Calculated properties

* MnFe2Ni (I4/mmm, no. 139), ε_biax = -1% in the (001) plane: PBEsol (remark: doubtful) wavenumber of the lowest-lying optical phonon at the Brillouin zone centre (negative if imaginary) 201.9 cm-1
* Cu2SiSe3 (Imm2, no. 44), in the Cu2SiS3 lattice: HSE06 computed band gap Eg 0.64 eV
* NiRu2 (P-3m1), on the lattice of NiCu2: r²SCAN intrinsic resistivity at 300 K 10.0 μΩ-cm
* LaY2NC2 (P-3m1): PBEsol+SOC computed band gap Eg 0.00 eV
* Cu2MgCl4 (P-42m, no. 111): HSE06 computed band gap Eg 3.44 eV
* Co3Al2Ge (Cmmm), on the lattice of Co3Ga2Ge: HSE06 net magnetic moment μ 0.38 μ_B/atom
* Pt5Cd (P4/mmm, no. 123): PBEsol (remark: without LO-TO splitting) highest phonon wavenumber at q = 0 (without LO–TO splitting) 188 cm-1
* Mg4ZnCdO6 (C2/m, no. 12): vdW-DF2 mean atomic volume 10.8 Å³/atom
* ZrNbSb (I4/mmm, no. 139), ε_biax = -2% in the (100) plane: r²SCAN mean atomic volume 21.0 Å³/atom
* ordered Cd0.2Hg0.8Se0.4Te0.6 (R3m, no. 160): r²SCAN computed band gap Eg 0.00 eV
* CuGaSSe (I2_12_12_1, no. 24): r²SCAN max. Γ phonon freq. (computed cell) 333.2 cm-1
* InAl6Sb3As4 (C2/m, no. 12): PET-MAD-S 1.6 (machine-learned potential) bulk elastic modulus 71 GPa
* FrK2F3 (P-3m1, no. 164), uniaxial [0001] strain of +2.4%, laterally clamped: HSE06 wavenumber of the lowest-lying optical phonon at the Brillouin zone centre (negative if imaginary) 45.27 cm-1
* hexagonal Mn3Ge (P6_3/mmc, no. 194), ε_biax = +1.2% in the (11-20) plane: r²SCAN net magnetic moment μ 2.66 μ_B/atom; vs experimental value: unstrained Mn3Ge (D0_22, I4/mmm): saturation moment per atom = 0.23 μB (298 K, composition Mn3.4Ge)
* Zn2Sn2As3Sb (C2): MACE-MPA-0 (machine-learned potential) (remark: without LO-TO splitting) highest phonon wavenumber at q = 0 (without LO–TO splitting) 226 cm-1
* ordered Sn0.75Ge0.25S2 (P1, no. 1): PBEsol computed band gap Eg 1.74 eV